Simulation summary

Q: What does r2SCAN meta-GGA give for K3PuO4(OH)2·2H2O [P21/c, no. 14]?
A: The C44 is 14.3 GPa, the C55 is 18.2 GPa, the C66 is 13.9 GPa, the C15 is -1.2 GPa, the C25 is 2.7 GPa and the C35 is -1.7 GPa.

Q: What does r2SCAN meta-GGA give for Sc4GeP2 [Cmcm, no. 63]?
A: The C44 is 46.5 GPa, the C55 is 52.0 GPa and the C66 is 71.2 GPa.

Task: estimate the r2SCAN+U result for LiMoO2 [C2/m, no. 12].
Answer: C46 -10.6 GPa

Q: What does r2SCAN meta-GGA give for RbEu(SO4)2 [C2/c, no. 15]?
A: The C46 is -7.0 GPa.

Q: What does r2SCAN+rVV10 give for C6H8N2O6 [P-1, no. 2]?
A: The C24 is 0.7 GPa, the C25 is 6.2 GPa, the C26 is -5.0 GPa, the C34 is -0.1 GPa, the C35 is 4.3 GPa and the C36 is 2.0 GPa.

Task: estimate the r2SCAN+rVV10 result for Ag2CdSiTe2Se2 [C2, no. 5].
Answer: C46 -0.8 GPa

Task: estimate the r2SCAN meta-GGA result for SrRuGa3 [C2/m].
Answer: C11 135 GPa, C12 52.4 GPa, C13 61.0 GPa, C22 159 GPa, C23 44.6 GPa and C33 180 GPa

Q: What does r2SCAN+U give for ZrV(PO4)2 [C2/m]?
A: The C44 is 82.6 GPa, the C55 is 76.7 GPa, the C66 is 50.0 GPa, the C15 is 12.3 GPa, the C25 is 17.0 GPa and the C35 is 8.0 GPa.